formula, symmetry, functional, DOS within ~0.2 eV of EF [states/eV per atom], average Fermi velocity [10⁵ m/s]
NbVCSi, R3m, DFT (PBEsol), 0.891, 3.524